{"compound": "N2Ti5", "space_group": "No. 15", "method": "r2SCAN", "bulk modulus [GPa]": 183}
{"compound": "Ba2Ga3Ge", "space_group": "No. 69", "method": "r2SCAN", "bulk modulus [GPa]": 45}
{"compound": "Ba4OPSb", "space_group": "No. 107", "method": "r2SCAN+rVV10", "bulk modulus [GPa]": 40}
{"compound": "Co2NiPt", "space_group": "No. 123", "method": "r2SCAN", "bulk modulus [GPa]": 224}
{"compound": "InTa2Ti2", "space_group": "No. 139", "method": "r2SCAN", "bulk modulus [GPa]": 137}
{"compound": "MgSnSr", "space_group": "No. 129", "method": "r2SCAN", "bulk modulus [GPa]": 39}
{"compound": "La2NNiP", "space_group": "No. 11", "method": "r2SCAN", "bulk modulus [GPa]": 99}
{"compound": "BaF10Hf2", "space_group": "No. 15", "method": "r2SCAN", "bulk modulus [GPa]": 41}
{"compound": "CaNi2O8P2", "space_group": "No. 15", "method": "r2SCAN+U", "bulk modulus [GPa]": 82}
{"compound": "RhRu3Zr4", "space_group": "No. 47", "method": "r2SCAN", "bulk modulus [GPa]": 187}
{"compound": "Rb6AlSb3", "space_group": "P21/m", "method": "r2SCAN+rVV10", "bulk modulus [GPa]": 16}
{"compound": "Hf2MgZn3", "space_group": "No. 123", "method": "r2SCAN", "bulk modulus [GPa]": 92}
{"compound": "C11H9N3O2S", "space_group": "P21", "method": "r2SCAN+rVV10", "bulk modulus [GPa]": 12}
{"compound": "Bi2PTeY4", "space_group": "No. 10", "method": "r2SCAN+rVV10", "bulk modulus [GPa]": 69}
{"compound": "PtSi2", "space_group": "No. 58", "method": "r2SCAN", "bulk modulus [GPa]": 161}
{"compound": "CoRhPd2As2", "space_group": "P-4m2", "method": "r2SCAN", "bulk modulus [GPa]": 170}
{"compound": "olivine-type Mg2Se4Si", "method": "r2SCAN", "bulk modulus [GPa]": 49}
{"compound": "AlB2-type uranium disilicide", "method": "r2SCAN", "bulk modulus [GPa]": 104}
{"compound": "Ta11W", "space_group": "Cmmm", "method": "r2SCAN", "bulk modulus [GPa]": 209}
{"compound": "BaMnAl4", "space_group": "Pmma", "method": "r2SCAN", "bulk modulus [GPa]": 48}
{"compound": "La3PdPt2Sn3", "space_group": "No. 189", "method": "r2SCAN", "bulk modulus [GPa]": 96}
{"compound": "ThTi2O6", "space_group": "C2/m", "method": "r2SCAN", "bulk modulus [GPa]": 161}
{"compound": "Al2C", "space_group": "No. 164", "method": "r2SCAN", "bulk modulus [GPa]": 135}
{"compound": "C8H14N4O", "space_group": "P-1", "method": "r2SCAN+rVV10", "bulk modulus [GPa]": 12}
{"compound": "In2LaRu", "space_group": "No. 63", "method": "r2SCAN", "bulk modulus [GPa]": 76}
{"compound": "MgScZr6", "space_group": "No. 38", "method": "r2SCAN", "bulk modulus [GPa]": 82}
{"compound": "ScRuIrSi", "space_group": "F-43m", "method": "r2SCAN", "bulk modulus [GPa]": 231}
{"compound": "Co2Ni3Pt3", "space_group": "No. 71", "method": "r2SCAN", "bulk modulus [GPa]": 231}
{"compound": "La2MgVO6", "space_group": "P21/c", "method": "r2SCAN+U", "bulk modulus [GPa]": 156}
{"compound": "HfMgO6V2", "space_group": "No. 1", "method": "r2SCAN+U", "bulk modulus [GPa]": 191}
{"compound": "La2N4U", "space_group": "No. 55", "method": "r2SCAN", "bulk modulus [GPa]": 153}
{"compound": "Sr2Ca2Ni3C5", "space_group": "C2/m", "method": "r2SCAN", "bulk modulus [GPa]": 80}